Calculated properties

cubic CaTiIrGa [F$\bar{4}$3m, No. 216] / DFT-PBEsol (remark: doubtful) / hole effective mass (harmonic mean over directions): 1.040 mₑ
rhombohedral Cd$_3$HgZnS$_5$ [R3m, No. 160] / DFT-r2SCAN / hole effective mass (harmonic mean over directions): 0.353 mₑ
triclinic CaTiPbO$_5$ [P$\bar{1}$, No. 2] / DFT-r2SCAN / hole effective mass (harmonic mean over directions): 2.051 mₑ
monoclinic Ba$_2$Cu$_2$O$_3$ [C2/m, No. 12] / rVV10 (remark: doubtful) / hole effective mass (harmonic mean over directions): 3.564 mₑ
trigonal Fr$_3$HBr$_2$ [P$\bar{3}$m1, No. 164] / DFT-PBEsol (remark: doubtful) / hole effective mass (harmonic mean over directions): 5.329 mₑ
Cu2CdGeS4 [I-42m] / DFT-PBEsol / hole effective mass (harmonic mean over directions): 0.211 mₑ / median of the energy distribution of optical transitions: 3.811 eV
MgNbRuAl [F-43m] / WC (remark: doubtful) / hole effective mass (harmonic mean over directions): 0.362 mₑ
Sc2S2BrI [Pmm2] / DFT (LDA) / hole effective mass (harmonic mean over directions): 0.447 mₑ